DFT results

We ran r2SCAN meta-GGA on YWN₃ [#6] (+2.4% isotropic strain within the (001) plane) and found that its strain energy Es is 11.79 meV atom⁻¹ and its ⟨σ∥⟩ (tension positive) is 5.155 GPa. We ran MACE-MPA-0 (machine-learned potential) on SrPtAs [Fdd2] and found that its volume per atom is 24 Å^3/atom. We ran r2SCAN meta-GGA on Ba₄CaTe₅ [#139] and found that its theoretical direct gap Eg,dir is 1.932 eV. We ran DFT (PBEsol) on Hg3CdSeTe3 [Pmm2] and found that its min. optical phonon freq. at Γ (imag. as negative) is 19.04 cm⁻¹. When SrLaSi₂ [#26] is calculated with DFT (PBEsol), the volume per atom is 25 Å^3/atom. We ran r2SCAN meta-GGA on AlN [#160] and found that its min. optical phonon freq. at Γ (imag. as negative) is 144.4 cm⁻¹, its lattice thermal conductivity (κxx + κyy + κzz)/3 at room temperature is 225.6 W/m-K, its phonon thermal conductivity κph in the plane normal to c at room temperature is 248.3 W/m-K, its κL along the c axis at room temperature is 180.2 W/m-K and its average κL at room temperature (isotopically pure) is 225.8 W/m-K. Measurements on AlN (P63mc) find a thermal conductivity of 2.5 W/(cm K), or 250 W/(m K) (single crystal, 300 K, grown by sublimation) and a thermal conductivity of 180 W/(m K) (ceramic, sintered). Measurements on AlN (wurtzite, P63mc) find a thermal conductivity of 180 W/(m K) (ceramic). We ran HSEsol+SOC on W₂MoC₂Si [#8] and found that its mean density of states in a window of roughly ±0.2 eV centred on EF is 0.177 states/eV per atom. We ran HSE06 hybrid DFT on Pb₃Sn₂S₃Se₂ [#160] and found that its theoretical energy gap is 0.3 eV. When 1T-CrTe₂ [#164] is calculated with DFT-LDA, the mean density of states in a window of roughly ±0.2 eV centred on EF is 0.500 states/eV per atom, the mean carrier speed at the Fermi energy is 5.123 10⁵ m/s, the spin polarization near the Fermi level is 56.84 % and the largest single-site spin moment (m_max) is 2.325 μ_B. We ran MACE-MPA-0 (machine-learned potential) on SrTiO3 [R-3c] and found that its E_f is -3.3 eV atom⁻¹. In experiments on SrTiO3 (cubic, Pm-3m), the formation enthalpy is -1670.7 kJ/mol (298 K). When ZrRu₄Al₃ [#123] is calculated with HSE06 hybrid DFT (remark: without LO-TO splitting), the highest Γ-point phonon frequency is 358 cm⁻¹. When Sc₃ZnAl₂ [#123] is calculated with HSE06 hybrid DFT, the E_f is -0.5 eV atom⁻¹. We ran PET-OMAD-S+D3(BJ) (machine-learned potential) on 2H-SnS₂ and found that its volume per atom is 21 Å^3/atom. When CoPdNi2 [R3m] (+2.4% biaxial strain in the (0001) plane) is calculated with HISS (remark: doubtful: the run may have ended in a false, metastable or unconverged electronic or spin state), the net magnetic moment μ is 1.0 Bohr magnetons per atom. We ran r2SCAN meta-GGA on HfTiN₂O [#107] (-1.6% isotropic strain within the (110) plane) and found that its ε(0) is 21. We ran DFT-LDA on Ba₃MgO [#221] (+1% isotropic strain within the (001) plane) (remark: without LO-TO splitting) and found that its highest Γ-point phonon frequency is 182 cm⁻¹. When InAlB₂P₄ [#25] (under an applied pressure of 2.5 GPa) is calculated with evGW0@PBEsol, the theoretical energy gap is 0.9 eV. When Cu₄Si [#229] is calculated with DFT (PBEsol), the volume per atom is 15 Å^3/atom. When GaAlN2 [P4/mmm] (+3% uniaxial strain along [100]) is calculated with PET-MAD-S 1.6+D3(BJ) (machine-learned potential), the strain energy Es is 10.91 meV atom⁻¹ and the uniaxial stress (+ tensile, − compressive) is 12.93 GPa. When CsSbSTe [#160] is calculated with HSE06 hybrid DFT, the min. optical phonon freq. at Γ (imag. as negative) is -26.08 cm⁻¹. When Au₅Ag [#10] is calculated with r²SCAN+D3(BJ), the mean density of states in a window of roughly ±0.4 eV centred on EF is 0.272 states/eV per atom. When Nb2Mo2CN3 [P2/m] is calculated with SevenNet-0 (machine-learned potential), the E_f is -0.5 eV atom⁻¹. When Cs3SO4H [P-43m] is calculated with DFT (PBEsol), the B0 is 21 GPa. When PtIrCu₂ [#225] is calculated with HSE06 hybrid DFT, the mean density of states in a window of roughly ±0.2 eV centred on EF is 0.872 states/eV per atom and the mean carrier speed at the Fermi energy is 3.530 10⁵ m/s. When chalcopyrite CuBSe2 [I-42d] (+0.5% biaxial strain in the (001) plane) is calculated with r2SCAN meta-GGA, the strain energy Es is 0.358 meV atom⁻¹ and the ⟨σ∥⟩ (tension positive) is 0.678 GPa. We ran DFT (PBEsol) on Ti₃NbC₂N₂ [#65] and found that its B0 is 296 GPa. We ran DFT (PBEsol) on NbWMo [#156] and found that its mean density of states in a window of roughly ±0.2 eV centred on EF is 0.491 states/eV per atom, its mean carrier speed at the Fermi energy is 7.703 10⁵ m/s, its orientationally averaged unscreened plasma frequency is 7.888 eV, its ħω_p,ab is 7.856 eV, its Drude plasma frequency for light polarized along c is 7.954 eV and its bulk resistivity × MFP, directional mean is 7.353 10⁻¹⁶ Ω m². We ran DFT (PBEsol) on AgCr₄NiS₈ [#216] (remark: doubtful) and found that its theoretical density is 4.537 g/cc, its mean distance to the closest neighbouring atom is 2.284 Å, its unit-cell parameter a is 9.739 Å and its ⟨dNN⟩ (S site, 4-fold coordination) is 2.330 Å. When HfSn₂GeO₈ [#35] is calculated with MGGAC, the conduction-band effective mass is 0.31 m_e. We ran vdW-DF3-opt2 on A15 Nb₃Au and found that its mean density of states in a window of roughly ±0.2 eV centred on EF is 1.421 states/eV per atom. We ran SevenNet-l3i5 (machine-learned potential) on ZrMnAu₄ [#12] and found that its min. optical phonon freq. at Γ (imag. as negative) is 57.54 cm⁻¹. When K₂SnGeBr₆ [#146] is calculated with DFT (PBEsol), the E_f is -1.2 eV atom⁻¹.